When tris(acetylacetonato)rhodium adsorbed on bare (100) face of TiN (1.78 nm² supercell) is calculated with transition-state theory on r2SCAN+rVV10 (remark: not checked against measurements; crowded by its periodic images; the adsorbed molecule has a nearly broken bond), the Ea(molecular desorption, 250 °C) in the Arrhenius rate law is 4.52 eV, the log10 of the desorption prefactor of the molecularly adsorbed species in s⁻¹ at 250 °C is 19.4, the log10[k_des,mol (s⁻¹)] at 150 °C is -34.5, the log10[k_des,mol (s⁻¹)] at 250 °C is -24.2, the log10[k_des,mol (s⁻¹)] at 350 °C is -17.2 and the log10[k_des,mol (s⁻¹)] at 450 °C is -12.2.

When tetrakis(dimethylamido)hafnium adsorbed on a full inhibitor layer of phenylphosphonic acid (bound by PhPO3H2 → PC6H6O3* + ½ H2; 2.0 per nm²) on clean (110) surface of tungsten (1.48 nm² supercell) is calculated with transition-state theory on r2SCAN+rVV10 (remark: not checked against measurements; with estimated vibrations), the Ea(molecular desorption, 250 °C) in the Arrhenius rate law is 0.91 eV, the log10 of the desorption prefactor of the molecularly adsorbed species in s⁻¹ at 250 °C is 19.1, the log10[k_des,mol (s⁻¹)] at 150 °C is 8.2, the log10[k_des,mol (s⁻¹)] at 250 °C is 10.3 and the log10[k_des,mol (s⁻¹)] at 350 °C is 11.7.

We ran transition-state theory on r2SCAN+rVV10 on HfCl4 adsorbed on OCH3-functionalized α-cristobalite SiO2(101) (4.9 groups nm⁻²) (1.63 nm² supercell) (remark: not checked against measurements) and found that its Ea(molecular desorption, 250 °C) in the Arrhenius rate law is 0.96 eV, its log10 of the desorption prefactor of the molecularly adsorbed species in s⁻¹ at 250 °C is 17.1, its log10[k_des,mol (s⁻¹)] at 150 °C is 5.6, its log10[k_des,mol (s⁻¹)] at 250 °C is 7.8, its log10[k_des,mol (s⁻¹)] at 350 °C is 9.3 and its log10[k_des,mol (s⁻¹)] at 450 °C is 10.3.

When H2 adsorbed on amorphous HfO2 with 6.7 OH per nm², carrying the product of Ru(tmm)(CO)3 → Ru(tmm)(CO)2* + CO (1.19 nm² supercell) is calculated with transition-state theory on r2SCAN+rVV10 (remark: not checked against measurements; one patch of a glass that a learned potential made), the Ea(molecular desorption, 250 °C) in the Arrhenius rate law is 0.04 eV, the log10 of the desorption prefactor of the molecularly adsorbed species in s⁻¹ at 250 °C is 13.0, the log10[k_des,mol (s⁻¹)] at 150 °C is 12.5, the log10[k_des,mol (s⁻¹)] at 250 °C is 12.6, the log10[k_des,mol (s⁻¹)] at 350 °C is 12.7 and the log10[k_des,mol (s⁻¹)] at 450 °C is 12.7.

When bis(ethylcyclopentadienyl)ruthenium adsorbed on a full inhibitor layer of FC6H4NH2 (bound by FC6H4NH2 → C6H5NF* + ½ H2; 2.5 per nm²), less one molecule per cell, on clean (0001) surface of ruthenium (1.57 nm² supercell) is calculated with transition-state theory on r2SCAN+rVV10 (remark: not checked against measurements; with estimated vibrations), the Ea(molecular desorption, 250 °C) in the Arrhenius rate law is 0.98 eV, the log10 of the desorption prefactor of the molecularly adsorbed species in s⁻¹ at 250 °C is 18.2, the log10[k_des,mol (s⁻¹)] at 150 °C is 6.6, the log10[k_des,mol (s⁻¹)] at 250 °C is 8.8 and the log10[k_des,mol (s⁻¹)] at 350 °C is 10.3.